Relaxed structures from a DFT study of these cases:
- H2 adsorbed on hydroxylated monoclinic ZrO2(-111), with 4.5 bridging OH per nm², carrying the product of O-H* + Ru(EtCp)(NC4H4) → O-Ru(EtCp)* + pyrrole
- the reaction Ru(EtCp)* + H2 → RuH* + EtCpH on hydroxylated monoclinic ZrO2(-111), with 4.5 bridging OH per nm², carrying the product of O-H* + Ru(EtCp)(NC4H4) → O-Ru(EtCp)* + pyrrole
- the reaction Ru(EtCp)* + H2 → RuH(EtCp)* + H* (with that H on an atom that held the fragment) on hydroxylated monoclinic ZrO2(-111), with 4.5 bridging OH per nm², carrying the product of O-H* + Ru(EtCp)(NC4H4) → O-Ru(EtCp)* + pyrrole

They can include metastable forms and reference structures, such as a clean host or a free molecule. Learned potentials proposed many of the starting structures, and made any amorphous part.

A slab (C7H22O78RuZr36), relaxed in r2SCAN+rVV10 with the first 45 atoms held:
144
Lattice="11.9703 0 0 -4.9808 11.1149 0 0 0 30" pbc="T T F"
H 0.136 2.003 6.001
H 6.455 5.707 6.001
H 0.808 9.414 6
H 7.439 2.71 6.131
H 1.79 6.416 6.131
H -3.862 10.115 6.135
O -0.314 2.757 6.399
O 6.005 6.461 6.4
O 0.357 10.167 6.4
O 7.946 3.331 6.665
O 2.297 7.037 6.664
O -3.355 10.739 6.665
O 10.665 0.424 7.316
O 5.014 4.129 7.315
O -0.636 7.834 7.316
O 4.15 0.677 7.63
O 8.146 0.699 7.563
Zr 9.684 2.355 7.648
O -1.501 4.382 7.631
O 2.496 4.404 7.561
Zr 4.033 6.059 7.648
O -3.154 8.109 7.562
O 4.819 8.087 7.63
Zr -1.617 9.764 7.648
Zr 3.741 2.632 8.046
Zr -1.91 6.337 8.046
Zr 4.411 10.042 8.046
Zr 6.226 0.108 8.101
Zr 0.575 3.813 8.1
Zr 6.894 7.518 8.101
O 1.75 2.014 8.175
O 8.07 5.719 8.178
O 2.42 9.424 8.178
Zr 0.501 0.4 8.405
Zr 6.821 4.106 8.405
Zr 1.17 7.811 8.405
O 5.89 2.14 8.743
O 0.24 5.845 8.743
O 6.559 9.55 8.743
O -0.659 2.231 9.026
O 5.661 5.936 9.027
O 0.01 9.641 9.027
O 8.57 3.07 9.241
O 2.919 6.775 9.241
O -2.731 10.48 9.241
O 3.792 3.017 9.979
O -1.857 6.712 9.994
O 4.471 10.435 9.994
O 6.682 0.176 10.31
O 1.031 3.901 10.303
O 7.357 7.602 10.331
O 0.243 0.31 10.541
O 6.565 4.03 10.541
O 0.914 7.728 10.548
Zr 5.566 2.024 10.837
Zr -0.094 5.734 10.845
Zr 6.22 9.447 10.866
O 4.249 0.461 11.032
O -1.409 4.17 11.027
O 4.915 7.879 11.018
Zr -0.271 2.33 11.125
Zr 6.042 6.043 11.173
Zr 0.394 9.748 11.171
Zr 8.61 3.544 11.28
Zr 2.968 7.265 11.259
Zr -2.676 10.955 11.258
O 4.09 5.441 11.414
O -1.565 9.128 11.412
O 9.763 1.735 11.451
Zr 8.435 0.168 11.602
Zr 2.775 3.872 11.571
Zr -2.879 7.563 11.597
O 1.786 1.866 11.869
O 8.1 5.561 11.916
O 2.46 9.294 11.897
O 7.3 1.987 12.044
O 1.65 5.7 12.105
O -3.998 9.404 12.129
O 4.541 2.92 12.414
O -1.106 6.59 12.455
O 5.225 10.314 12.47
O -0.166 2.891 13.13
O 6.103 6.543 13.195
O 0.435 10.186 13.197
O 3.331 7.355 13.394
O -2.321 11.068 13.403
O 8.947 3.632 13.484
O 8.141 0.079 13.72
O 2.45 3.751 13.678
O -3.206 7.444 13.707
Zr 1.551 1.777 14.018
Zr 2.187 9.195 14.03
Zr 7.836 5.482 14.062
O 0.27 0.191 14.332
Zr 2.148 5.799 14.329
O 0.945 7.593 14.327
Zr -3.538 9.486 14.339
Zr 7.673 2.068 14.415
Zr 4.559 3.248 14.359
O 6.56 3.889 14.364
Zr -1.059 6.974 14.394
Zr 5.27 10.669 14.454
O 5.709 1.441 14.65
Zr -1.202 3.631 14.65
O 0.203 5.203 14.781
O 4.183 5.223 14.796
Zr 4.975 7.253 14.776
O -1.469 8.917 14.793
O 6.497 8.901 14.817
Zr -0.688 10.955 14.785
O 9.897 1.64 14.926
O 3.285 1.765 15.14
O -2.314 5.427 15.139
O 3.992 9.149 15.105
O 0.396 2.608 15.72
O 6.682 6.303 15.776
O 1.091 10.036 15.766
O 3.022 6.841 16.047
O -2.624 10.535 16.049
H -0.044 1.885 16.199
H 1.608 10.69 16.255
H 1.948 0.202 16.436
O 7.952 2.293 16.354
H 6.469 5.562 16.354
H 2.551 7.594 16.422
Ru 9.448 1.165 16.889
H 6.224 9.864 17.105
H 5.985 1.603 17.537
C 5.656 10.607 17.649
H 3.613 9.699 17.753
H 5.391 1.318 17.893
H 9.972 4.037 17.92
C 4.273 10.507 18.035
H 0.174 1.085 18.096
C 11.13 0.717 18.174
H -0.323 3.586 18.279
C -1.29 3.825 18.726
C 8.922 0.512 18.86
C 10.066 1.365 18.91
H 7.961 0.719 19.306
H -1.171 4.737 19.313
C 10.16 2.687 19.604
H 9.174 2.946 19.995
H -1.15 2.566 20.472

A slab (C7H22O78RuZr36), relaxed in r2SCAN+rVV10 with the first 45 atoms held:
144
Lattice="11.9703 0 0 -4.9808 11.1149 0 0 0 30" pbc="T T F"
H 0.136 2.003 6.001
H 6.455 5.707 6.001
H 0.808 9.414 6
H 7.439 2.71 6.131
H 1.79 6.416 6.131
H -3.862 10.115 6.135
O -0.314 2.757 6.399
O 6.005 6.461 6.4
O 0.357 10.167 6.4
O 7.946 3.331 6.665
O 2.297 7.037 6.664
O -3.355 10.739 6.665
O 10.665 0.424 7.316
O 5.014 4.129 7.315
O -0.636 7.834 7.316
O 4.15 0.677 7.63
O 8.146 0.699 7.563
Zr 9.684 2.355 7.648
O -1.501 4.382 7.631
O 2.496 4.404 7.561
Zr 4.033 6.059 7.648
O -3.154 8.109 7.562
O 4.819 8.087 7.63
Zr -1.617 9.764 7.648
Zr 3.741 2.632 8.046
Zr -1.91 6.337 8.046
Zr 4.411 10.042 8.046
Zr 6.226 0.108 8.101
Zr 0.575 3.813 8.1
Zr 6.894 7.518 8.101
O 1.75 2.014 8.175
O 8.07 5.719 8.178
O 2.42 9.424 8.178
Zr 0.501 0.4 8.405
Zr 6.821 4.106 8.405
Zr 1.17 7.811 8.405
O 5.89 2.14 8.743
O 0.24 5.845 8.743
O 6.559 9.55 8.743
O -0.659 2.231 9.026
O 5.661 5.936 9.027
O 0.01 9.641 9.027
O 8.57 3.07 9.241
O 2.919 6.775 9.241
O -2.731 10.48 9.241
O 3.785 3.012 9.978
O -1.865 6.694 10
O 4.476 10.42 9.99
O 6.675 0.175 10.304
O 1.024 3.906 10.309
O 7.361 7.591 10.334
O 0.245 0.308 10.544
O 6.569 4.031 10.539
O 0.91 7.722 10.544
Zr 5.559 2.029 10.839
Zr -0.097 5.735 10.847
Zr 6.236 9.436 10.854
O 4.924 7.879 11.034
O 4.25 0.465 11.059
Zr -0.27 2.331 11.143
O -1.407 4.166 11.064
Zr 6.041 6.036 11.179
Zr 0.39 9.738 11.166
Zr 8.61 3.535 11.29
Zr 2.968 7.271 11.258
Zr -2.679 10.952 11.258
O 9.757 1.727 11.44
O 4.082 5.455 11.397
O -1.577 9.123 11.394
Zr 8.424 0.164 11.571
Zr 2.776 3.883 11.571
Zr -2.879 7.554 11.612
O 1.791 1.871 11.865
O 8.098 5.541 11.942
O 2.458 9.29 11.886
O 7.296 1.987 12.042
O 1.649 5.711 12.115
O -4.001 9.395 12.136
O 4.566 2.998 12.395
O -1.097 6.611 12.457
O 5.248 10.317 12.451
O -0.202 2.814 13.164
O 6.089 6.49 13.212
O 0.411 10.106 13.187
O 3.322 7.37 13.406
O -2.34 11.058 13.404
O 8.92 3.603 13.53
O 8.155 0.052 13.657
O 2.443 3.743 13.67
O -3.224 7.43 13.72
Zr 1.551 1.771 14.015
Zr 2.167 9.2 14.039
Zr 7.821 5.454 14.092
Zr 2.146 5.798 14.336
Zr -3.544 9.48 14.348
O 0.26 0.184 14.371
O 5.649 1.408 14.403
Zr 7.637 1.989 14.423
Zr 4.555 3.238 14.354
Zr -1.064 6.962 14.4
O 0.949 7.587 14.4
Zr 5.257 10.668 14.394
O 6.58 3.846 14.593
Zr -1.226 3.612 14.711
O 0.189 5.186 14.76
O 4.172 5.224 14.782
Zr 4.963 7.262 14.788
O -1.48 8.906 14.795
O 6.473 8.904 14.808
Zr -0.687 10.942 14.773
O 9.871 1.603 14.997
O -2.323 5.43 15.146
O 3.988 9.191 15.128
O 3.299 1.766 15.152
O 0.491 2.638 15.703
O 1.116 10.146 15.738
O 6.659 6.32 15.799
O 3.063 6.848 16.058
O -2.616 10.535 16.053
H 1.663 10.891 16.087
O 7.591 1.33 16.257
H 0.113 1.97 16.286
H 6.405 5.549 16.32
H 1.97 0.216 16.423
H 2.608 7.61 16.434
H 10.237 3.192 16.899
Ru 9.38 1.844 17.044
H 8.575 3.188 17.229
H 5.95 10.207 17.329
C 5.469 11.004 17.887
H 3.38 10.297 18.033
H 0.137 1.361 18.206
C 11.059 1.112 18.304
C 4.126 11.032 18.295
H -1.043 4.579 18.426
C 8.865 1.137 19.012
H 0.313 3.624 19.019
C 10.094 1.881 19.056
C -0.627 4.096 19.311
H 7.94 1.417 19.492
C 10.36 3.09 19.897
H -0.395 4.87 20.043
H 9.406 3.579 20.109
H 10.742 2.733 20.862

A slab (C7H20O78RuZr36), relaxed in r2SCAN+rVV10 with the first 45 atoms held:
142
Lattice="11.9703 0 0 -4.9808 11.1149 0 0 0 30" pbc="T T F"
H 0.136 2.003 6.001
H 6.455 5.707 6.001
H 0.808 9.414 6
H 7.439 2.71 6.131
H 1.79 6.416 6.131
H -3.862 10.115 6.135
O -0.314 2.757 6.399
O 6.005 6.461 6.4
O 0.357 10.167 6.4
O 7.946 3.331 6.665
O 2.297 7.037 6.664
O -3.355 10.739 6.665
O 10.665 0.424 7.316
O 5.014 4.129 7.315
O -0.636 7.834 7.316
O 4.15 0.677 7.63
O 8.146 0.699 7.563
Zr 9.684 2.355 7.648
O -1.501 4.382 7.631
O 2.496 4.404 7.561
Zr 4.033 6.059 7.648
O -3.154 8.109 7.562
O 4.819 8.087 7.63
Zr -1.617 9.764 7.648
Zr 3.741 2.632 8.046
Zr -1.91 6.337 8.046
Zr 4.411 10.042 8.046
Zr 6.226 0.108 8.101
Zr 0.575 3.813 8.1
Zr 6.894 7.518 8.101
O 1.75 2.014 8.175
O 8.07 5.719 8.178
O 2.42 9.424 8.178
Zr 0.501 0.4 8.405
Zr 6.821 4.106 8.405
Zr 1.17 7.811 8.405
O 5.89 2.14 8.743
O 0.24 5.845 8.743
O 6.559 9.55 8.743
O -0.659 2.231 9.026
O 5.661 5.936 9.027
O 0.01 9.641 9.027
O 8.57 3.07 9.241
O 2.919 6.775 9.241
O -2.731 10.48 9.241
O 3.793 3.018 9.979
O -1.857 6.714 9.993
O 4.471 10.435 9.994
O 6.683 0.176 10.31
O 1.031 3.902 10.303
O 7.356 7.602 10.33
O 0.243 0.31 10.541
O 6.564 4.029 10.542
O 0.915 7.728 10.548
Zr 5.567 2.024 10.837
Zr -0.094 5.734 10.845
Zr 6.22 9.447 10.865
O 4.248 0.461 11.029
O -1.41 4.17 11.025
O 4.915 7.879 11.017
Zr -0.271 2.331 11.126
Zr 6.042 6.043 11.172
Zr 0.394 9.748 11.17
Zr 8.61 3.545 11.28
Zr 2.969 7.265 11.259
Zr -2.677 10.956 11.258
O 4.091 5.44 11.416
O -1.563 9.129 11.413
O 9.763 1.735 11.451
Zr 8.435 0.168 11.603
Zr 2.775 3.871 11.571
Zr -2.879 7.563 11.596
O 1.786 1.867 11.869
O 8.1 5.563 11.914
O 2.46 9.294 11.898
O 7.3 1.987 12.047
O 1.65 5.701 12.104
O -3.998 9.404 12.128
O 4.539 2.912 12.415
O -1.105 6.59 12.454
O 5.223 10.313 12.47
O -0.164 2.895 13.129
O 6.104 6.548 13.195
O 0.437 10.195 13.196
O 3.332 7.355 13.394
O -2.32 11.068 13.401
O 8.951 3.636 13.481
O 8.139 0.079 13.722
O 2.451 3.752 13.678
O -3.205 7.445 13.706
Zr 1.55 1.778 14.017
Zr 2.188 9.196 14.03
Zr 7.838 5.484 14.061
O 0.272 0.19 14.329
O 6.559 3.891 14.344
Zr 2.149 5.8 14.329
O 0.945 7.596 14.326
Zr -3.537 9.487 14.339
Zr 7.676 2.074 14.413
Zr 4.561 3.249 14.359
Zr -1.058 6.975 14.392
Zr 5.271 10.668 14.453
O 5.713 1.446 14.682
Zr -1.202 3.633 14.652
O 0.204 5.205 14.78
O 4.184 5.222 14.799
Zr 4.976 7.252 14.777
O -1.466 8.919 14.793
O 6.498 8.901 14.819
Zr -0.688 10.955 14.782
O 9.905 1.635 14.909
O 3.285 1.764 15.138
O -2.312 5.43 15.138
O 3.992 9.148 15.105
O 0.4 2.61 15.719
O 6.685 6.3 15.774
O 1.092 10.039 15.769
O 3.021 6.84 16.047
O -2.625 10.535 16.049
H -0.038 1.889 16.201
H 1.62 10.704 16.231
O 7.996 2.352 16.338
H 1.946 0.202 16.434
H 6.478 5.561 16.357
H 2.55 7.593 16.422
Ru 9.459 1.19 16.875
H 6.22 9.877 17.115
H 3.6 9.729 17.726
C 5.648 10.624 17.652
H 9.965 4.057 17.917
C 4.26 10.532 18.018
H 0.168 1.095 18.117
C 11.121 0.731 18.183
H -0.332 3.6 18.279
C -1.299 3.843 18.724
C 8.904 0.541 18.839
C 10.051 1.385 18.907
H 7.938 0.753 19.272
H -1.178 4.755 19.311
C 10.147 2.707 19.602
H 9.16 2.968 19.991
H 10.804 2.585 20.471

A slab (C7H22O78RuZr36), relaxed in r2SCAN+rVV10 with the first 45 atoms held:
144
Lattice="11.9703 0 0 -4.9808 11.1149 0 0 0 30" pbc="T T F"
H 0.136 2.003 6.001
H 6.455 5.707 6.001
H 0.808 9.414 6
H 7.439 2.71 6.131
H 1.79 6.416 6.131
H -3.862 10.115 6.135
O -0.314 2.757 6.399
O 6.005 6.461 6.4
O 0.357 10.167 6.4
O 7.946 3.331 6.665
O 2.297 7.037 6.664
O -3.355 10.739 6.665
O 10.665 0.424 7.316
O 5.014 4.129 7.315
O -0.636 7.834 7.316
O 4.15 0.677 7.63
O 8.146 0.699 7.563
Zr 9.684 2.355 7.648
O -1.501 4.382 7.631
O 2.496 4.404 7.561
Zr 4.033 6.059 7.648
O -3.154 8.109 7.562
O 4.819 8.087 7.63
Zr -1.617 9.764 7.648
Zr 3.741 2.632 8.046
Zr -1.91 6.337 8.046
Zr 4.411 10.042 8.046
Zr 6.226 0.108 8.101
Zr 0.575 3.813 8.1
Zr 6.894 7.518 8.101
O 1.75 2.014 8.175
O 8.07 5.719 8.178
O 2.42 9.424 8.178
Zr 0.501 0.4 8.405
Zr 6.821 4.106 8.405
Zr 1.17 7.811 8.405
O 5.89 2.14 8.743
O 0.24 5.845 8.743
O 6.559 9.55 8.743
O -0.659 2.231 9.026
O 5.661 5.936 9.027
O 0.01 9.641 9.027
O 8.57 3.07 9.241
O 2.919 6.775 9.241
O -2.731 10.48 9.241
O 3.792 3.018 9.98
O -1.856 6.713 9.993
O 4.472 10.436 9.993
O 6.681 0.177 10.31
O 1.033 3.901 10.304
O 7.357 7.603 10.329
O 0.243 0.311 10.541
O 6.564 4.03 10.542
O 0.914 7.727 10.548
Zr 5.563 2.027 10.841
Zr -0.093 5.734 10.845
Zr 6.221 9.446 10.865
O 4.247 0.461 11.029
O -1.408 4.17 11.025
O 4.914 7.879 11.014
Zr -0.27 2.331 11.126
Zr 6.042 6.043 11.172
Zr 0.394 9.749 11.169
Zr 8.611 3.546 11.278
Zr 2.969 7.265 11.258
Zr -2.677 10.956 11.258
O 9.763 1.735 11.45
O 4.092 5.44 11.417
O -1.564 9.129 11.413
Zr 8.435 0.167 11.599
Zr 2.779 3.869 11.577
Zr -2.879 7.564 11.596
O 1.785 1.866 11.872
O 8.101 5.564 11.912
O 2.459 9.294 11.894
O 7.302 1.988 12.045
O 1.651 5.7 12.106
O -3.999 9.404 12.129
O 4.535 2.91 12.423
O -1.105 6.591 12.453
O 5.224 10.313 12.47
O -0.166 2.89 13.131
O 6.108 6.557 13.191
O 0.436 10.192 13.194
O 3.329 7.36 13.393
O -2.324 11.066 13.402
O 8.956 3.637 13.476
O 8.139 0.079 13.717
O 2.448 3.75 13.686
O -3.204 7.446 13.706
Zr 1.549 1.777 14.02
Zr 2.186 9.196 14.027
Zr 7.838 5.484 14.058
O 0.268 0.192 14.336
O 6.56 3.89 14.316
Zr 2.148 5.801 14.326
O 0.945 7.596 14.329
Zr -3.539 9.487 14.341
Zr 7.676 2.073 14.395
Zr 4.561 3.251 14.376
Zr -1.059 6.975 14.392
Zr 5.268 10.669 14.452
O 5.717 1.442 14.67
Zr -1.204 3.634 14.651
O 0.202 5.205 14.777
O 4.184 5.23 14.781
Zr 4.976 7.255 14.772
O -1.467 8.919 14.793
O 6.496 8.903 14.822
Zr -0.689 10.954 14.78
O 9.894 1.638 14.917
O 3.284 1.758 15.139
O -2.314 5.429 15.137
O 3.989 9.15 15.104
O 0.39 2.61 15.727
O 6.678 6.293 15.771
O 1.092 10.042 15.769
O 3.024 6.836 16.047
O -2.626 10.532 16.05
H -0.045 1.885 16.205
H 1.621 10.714 16.219
O 7.969 2.364 16.33
H 1.946 0.199 16.436
H 6.461 5.554 16.35
H 2.553 7.587 16.425
H 5.668 3.162 16.842
Ru 9.421 1.184 16.876
H 5.02 3.512 17.004
H 6.109 9.821 17.116
H 3.483 9.746 17.721
C 5.558 10.582 17.653
C 4.167 10.529 18.016
H 0.118 1.012 18.13
C 11.063 0.671 18.19
H 8.401 3.588 18.659
C 8.836 0.545 18.836
C 10.008 1.357 18.906
H -1.069 3.264 19.004
H 7.869 0.779 19.252
C 10.152 2.692 19.561
C 8.85 3.48 19.649
H 9.029 4.473 20.062
H 8.126 2.979 20.294
H 10.57 2.543 20.565

A slab (C7H22O78RuZr36), relaxed in r2SCAN+rVV10 with the first 45 atoms held:
144
Lattice="11.9703 0 0 -4.9808 11.1149 0 0 0 30" pbc="T T F"
H 0.136 2.003 6.001
H 6.455 5.707 6.001
H 0.808 9.414 6
H 7.439 2.71 6.131
H 1.79 6.416 6.131
H -3.862 10.115 6.135
O -0.314 2.757 6.399
O 6.005 6.461 6.4
O 0.357 10.167 6.4
O 7.946 3.331 6.665
O 2.297 7.037 6.664
O -3.355 10.739 6.665
O 10.665 0.424 7.316
O 5.014 4.129 7.315
O -0.636 7.834 7.316
O 4.15 0.677 7.63
O 8.146 0.699 7.563
Zr 9.684 2.355 7.648
O -1.501 4.382 7.631
O 2.496 4.404 7.561
Zr 4.033 6.059 7.648
O -3.154 8.109 7.562
O 4.819 8.087 7.63
Zr -1.617 9.764 7.648
Zr 3.741 2.632 8.046
Zr -1.91 6.337 8.046
Zr 4.411 10.042 8.046
Zr 6.226 0.108 8.101
Zr 0.575 3.813 8.1
Zr 6.894 7.518 8.101
O 1.75 2.014 8.175
O 8.07 5.719 8.178
O 2.42 9.424 8.178
Zr 0.501 0.4 8.405
Zr 6.821 4.106 8.405
Zr 1.17 7.811 8.405
O 5.89 2.14 8.743
O 0.24 5.845 8.743
O 6.559 9.55 8.743
O -0.659 2.231 9.026
O 5.661 5.936 9.027
O 0.01 9.641 9.027
O 8.57 3.07 9.241
O 2.919 6.775 9.241
O -2.731 10.48 9.241
O 3.792 3.018 9.978
O -1.857 6.714 9.994
O 4.471 10.435 9.994
O 6.683 0.176 10.309
O 1.03 3.902 10.303
O 7.357 7.603 10.331
O 0.243 0.309 10.542
O 6.565 4.029 10.541
O 0.914 7.728 10.548
Zr 5.566 2.024 10.836
Zr -0.095 5.735 10.845
Zr 6.221 9.447 10.867
O 4.248 0.461 11.029
O -1.409 4.17 11.027
O 4.915 7.879 11.017
Zr -0.271 2.331 11.126
Zr 6.042 6.044 11.172
Zr 0.394 9.748 11.17
Zr 8.61 3.544 11.279
Zr 2.968 7.265 11.258
Zr -2.677 10.954 11.26
O 9.762 1.735 11.448
O 4.091 5.44 11.415
O -1.563 9.128 11.413
Zr 8.435 0.167 11.603
Zr 2.774 3.871 11.57
Zr -2.879 7.565 11.599
O 1.785 1.866 11.869
O 8.101 5.563 11.913
O 2.461 9.293 11.896
O 7.3 1.987 12.046
O 1.649 5.702 12.104
O -3.998 9.403 12.135
O 4.538 2.913 12.413
O -1.106 6.591 12.456
O 5.226 10.316 12.47
O -0.167 2.889 13.131
O 6.104 6.545 13.193
O 0.441 10.197 13.193
O 3.331 7.355 13.394
O -2.323 11.068 13.403
O 8.951 3.635 13.479
O 8.138 0.078 13.721
O 2.449 3.753 13.676
O -3.205 7.444 13.712
Zr 1.549 1.777 14.017
Zr 2.187 9.196 14.029
Zr 7.839 5.48 14.057
O 0.277 0.184 14.348
O 6.559 3.891 14.343
Zr 2.146 5.799 14.328
O 0.944 7.595 14.325
Zr 7.678 2.073 14.412
Zr 4.56 3.251 14.356
Zr -1.061 6.976 14.395
Zr -3.533 9.484 14.354
Zr 5.272 10.664 14.454
O 5.715 1.449 14.682
Zr -1.204 3.632 14.653
O 0.202 5.204 14.78
O 4.182 5.222 14.797
Zr 4.973 7.253 14.773
O -1.46 8.924 14.785
O 6.494 8.894 14.814
Zr -0.685 10.96 14.78
O 9.907 1.632 14.906
O 3.286 1.771 15.134
O -2.315 5.427 15.137
O 3.99 9.149 15.106
O 0.399 2.61 15.719
O 6.67 6.284 15.777
O 1.092 10.04 15.767
O 3.019 6.84 16.046
O -2.593 10.556 16.051
H -0.039 1.886 16.198
H 1.622 10.702 16.231
O 8.003 2.361 16.335
H 6.44 5.527 16.329
H 1.988 0.23 16.431
H 2.548 7.593 16.421
H 8.325 7.681 16.812
Ru 9.46 1.19 16.873
H -3.16 8.227 16.982
H 6.232 9.883 17.126
H 3.611 9.726 17.734
C 5.655 10.63 17.658
H 9.921 4.061 17.905
C 4.268 10.533 18.023
H 0.167 1.111 18.116
C 11.122 0.743 18.183
H -0.367 3.629 18.255
C -1.334 3.86 18.707
C 8.905 0.544 18.838
C 10.048 1.395 18.903
H 7.938 0.753 19.269
H -1.22 4.775 19.29
C 10.135 2.72 19.594
H 9.149 2.97 19.991
H -1.168 2.609 20.456

A slab (C7H20O78RuZr36), relaxed in r2SCAN+rVV10 with the first 45 atoms held:
142
Lattice="11.9703 0 0 -4.9808 11.1149 0 0 0 30" pbc="T T F"
H 0.136 2.003 6.001
H 6.455 5.707 6.001
H 0.808 9.414 6
H 7.439 2.71 6.131
H 1.79 6.416 6.131
H -3.862 10.115 6.135
O -0.314 2.757 6.399
O 6.005 6.461 6.4
O 0.357 10.167 6.4
O 7.946 3.331 6.665
O 2.297 7.037 6.664
O -3.355 10.739 6.665
O 10.665 0.424 7.316
O 5.014 4.129 7.315
O -0.636 7.834 7.316
O 4.15 0.677 7.63
O 8.146 0.699 7.563
Zr 9.684 2.355 7.648
O -1.501 4.382 7.631
O 2.496 4.404 7.561
Zr 4.033 6.059 7.648
O -3.154 8.109 7.562
O 4.819 8.087 7.63
Zr -1.617 9.764 7.648
Zr 3.741 2.632 8.046
Zr -1.91 6.337 8.046
Zr 4.411 10.042 8.046
Zr 6.226 0.108 8.101
Zr 0.575 3.813 8.1
Zr 6.894 7.518 8.101
O 1.75 2.014 8.175
O 8.07 5.719 8.178
O 2.42 9.424 8.178
Zr 0.501 0.4 8.405
Zr 6.821 4.106 8.405
Zr 1.17 7.811 8.405
O 5.89 2.14 8.743
O 0.24 5.845 8.743
O 6.559 9.55 8.743
O -0.659 2.231 9.026
O 5.661 5.936 9.027
O 0.01 9.641 9.027
O 8.57 3.07 9.241
O 2.919 6.775 9.241
O -2.731 10.48 9.241
O 3.793 3.018 9.979
O -1.856 6.714 9.993
O 4.471 10.435 9.994
O 6.683 0.176 10.31
O 1.031 3.902 10.303
O 7.356 7.603 10.33
O 0.243 0.31 10.541
O 6.564 4.029 10.542
O 0.915 7.728 10.548
Zr 5.567 2.024 10.837
Zr -0.094 5.734 10.845
Zr 6.22 9.447 10.865
O 4.248 0.461 11.028
O -1.409 4.17 11.024
O 4.914 7.878 11.016
Zr -0.272 2.331 11.126
Zr 6.042 6.043 11.173
Zr 0.394 9.749 11.17
Zr 8.61 3.546 11.279
Zr 2.969 7.265 11.259
Zr -2.677 10.956 11.258
O 4.092 5.439 11.417
O -1.563 9.129 11.414
O 9.762 1.735 11.45
Zr 8.435 0.168 11.603
Zr 2.775 3.87 11.571
Zr -2.879 7.564 11.596
O 1.785 1.867 11.869
O 8.1 5.564 11.913
O 2.459 9.293 11.898
O 7.3 1.987 12.047
O 1.65 5.701 12.105
O -3.998 9.404 12.128
O 4.537 2.909 12.416
O -1.105 6.59 12.453
O 5.223 10.312 12.47
O -0.165 2.895 13.13
O 6.104 6.55 13.194
O 0.438 10.199 13.195
O 3.332 7.354 13.394
O -2.32 11.068 13.401
O 8.954 3.638 13.478
O 8.138 0.079 13.722
O 2.451 3.752 13.678
O -3.204 7.446 13.706
Zr 1.55 1.778 14.017
Zr 2.188 9.196 14.03
Zr 7.839 5.485 14.06
O 0.272 0.189 14.331
O 6.558 3.892 14.33
Zr 2.149 5.799 14.328
O 0.946 7.596 14.325
Zr -3.537 9.487 14.34
Zr 7.678 2.077 14.41
Zr 4.561 3.249 14.359
Zr -1.058 6.975 14.392
Zr 5.27 10.666 14.452
O 5.717 1.449 14.693
Zr -1.204 3.634 14.653
O 0.204 5.205 14.78
O 4.184 5.221 14.798
Zr 4.976 7.251 14.777
O -1.466 8.92 14.794
O 6.498 8.9 14.821
Zr -0.688 10.955 14.783
O 9.908 1.632 14.903
O 3.285 1.764 15.136
O -2.312 5.431 15.137
O 3.991 9.148 15.106
O 0.399 2.609 15.719
O 6.685 6.298 15.773
O 1.092 10.038 15.769
O 3.023 6.839 16.046
O -2.623 10.536 16.049
H -0.037 1.887 16.202
H 1.62 10.707 16.226
O 8.021 2.397 16.326
H 1.948 0.203 16.434
H 6.484 5.562 16.362
H 2.554 7.593 16.422
Ru 9.455 1.2 16.868
H 6.153 9.845 17.119
H 3.529 9.764 17.731
C 5.6 10.607 17.653
H 10.071 4.062 17.907
C 4.21 10.551 18.019
H 0.16 1.038 18.114
C 11.104 0.703 18.18
H -0.25 3.548 18.296
C -1.215 3.823 18.726
C 8.882 0.571 18.835
C 10.05 1.387 18.9
H 7.921 0.81 19.265
H -1.072 4.73 19.315
C 10.178 2.706 19.595
H 9.193 3 19.965
H 10.815 2.564 20.476
